[r²SCAN+rVV10] C20H24N8O6S6 in P-1: conduction-band density-of-states effective mass = 6.7 m₀, effective density of states in the conduction band at 300 K = 4.4e+20 per cm³, energy difference between the first and second conduction bands = 1.33 eV, effective hole mass = 2.2 m₀, valence-band density-of-states effective mass = 2.6 m₀, effective density of states in the valence band at 300 K = 1e+20 per cm³